DFT results

compound	space group	method	formation energy [eV atom⁻¹]
Al4AsP3	P-43m	GGA-PBE	-0.59